Computed values

## HfSe₂ (hafnium diselenide), 2D form, with the lattice vectors of TiSe₂
HSEsol results
theoretical direct band gap: 1.859 eV